{"formula": "GeScTe₃", "sg": "#11", "xc": "r2SCAN+rVV10", "average Bader charge of Sc [e]": 1.65, "average Bader charge of Ge [e]": 0.46, "average Bader charge of Te [e]": -0.70}
{"formula": "Pt₆Sc₅Sn", "sg": "#71", "case": "119Sn Mössbauer spectrum", "xc": "r²SCAN", "Sn Mössbauer shift δ (w.r.t. CaSnO₃ or SnO₂) [mm/s]": 1.71, "quadrupole splitting ΔEQ of Sn [mm/s]": -0.34, "EFG Vzz (Sn) [×10²¹ V/m²]": 3.96, "Sn quadrupolar asymmetry parameter ηQ": 0.43}
{"formula": "Pt4GaSb", "sg": "P4/mmm", "xc": "r²SCAN", "DOS at EF with SOC [per eV per atom]": 0.30}
{"formula": "CrNiTe₄", "sg": "#12", "xc": "r2SCAN+rVV10", "⟨V_Bader⟩(Ni) [Å³]": 12.6, "⟨V_Bader⟩(Cr) [Å³]": 11.8, "⟨V_Bader⟩(Te) [Å³]": 31.1}